| formula | system | functional | remark | ⁷¹Ga QCC (C_Q) [MHz] |
|---|---|---|---|---|
| a-InGaZnO4 model prepared by cooling at 270 K/ps | Ga atom (bonded to 5 O; 3.68 Å from the defect) at an O vacancy holding two H (charge 0; as two H on metals; the missing O was bonded to 3 Zn; nearest metals Zn at 1.6 Å, Zn at 2.1 Å, Zn at 2.3 Å, Zn at 3.1 Å and In at 3.7 Å) | LAK on r2SCAN geometries | such values missed their lab check; a learned potential made the glass | 25.1 |